Formula	Space group	System	Theory	Remark	Result	experiment
tetragonal Al3Pd4Zn	P4/mmm, No. 123	-	r2SCAN meta-GGA	-	ratio of the second-greatest to the greatest of the three principal plasma energies 1; share of sunlight that a flat surface absorbs 24 %; transmittance of daylight through a film 10 nm thick 65 %; plasmonic quality −ε1/ε2 at 800 nm 5.88; reflectance at 800 nm 93 %; contrast of the reflectance between polarisations at 800 nm 2 points	-
tetragonal AgBr	P4/nmm, No. 129	-	HSE06 hybrid DFT	-	theoretical band gap 2.32 eV	AgBr (phase not stated): band gap 2.7 eV (single crystal, 4.2 K, indirect)
rhombohedral Ga7N6	R3m, No. 160	-	r2SCAN meta-GGA	-	bulk modulus 176 GPa	-
monoclinic N5Sc2YZr2 (101) surface	C2/m, No. 12	-	r2SCAN meta-GGA	-	work function 1.86 eV	-
rhombohedral Ge4SiSn3	R3m, No. 160	-	r2SCAN+rVV10	-	bulk modulus 62 GPa	-
monoclinic B4CoMn3	Pm, No. 6	-	r2SCAN meta-GGA	-	energy of formation -0.39 eV per atom	-
cubic As7In8Sb	F-43m, No. 216	-	r2SCAN+rVV10	only rough, in a semimetal	ratio of the second-greatest to the greatest of the three principal plasma energies 1	-
cubic ErNbOsRu (331) surface	F-43m, No. 216	-	r2SCAN meta-GGA	-	surface energy 2.32 J/m²	-
orthorhombic B2MgO8Si2	Pnma, No. 62	-	r2SCAN meta-GGA	-	shear modulus 73 GPa; Young's modulus 181 GPa	-
trigonal BaLi3Mg2Sb4Y	P3m1, No. 156	temperature: 600, bands: hse06, carriers: electrons, doping: 19	strained cells' levels (r2SCAN, without spin-orbit coupling)	-	electrons' deformation potential 2.8 eV	-
rhombohedral AgNbO3	R3c, No. 161	-	G₀W₀@r2SCAN	-	theoretical excess of the least direct gap over the band gap by G0W0, before the exciton 0.04 eV	-
rhombohedral ScSe2Y	R-3m, No. 166	-	r2SCAN meta-GGA	-	net moment 0.00 μB per atom	-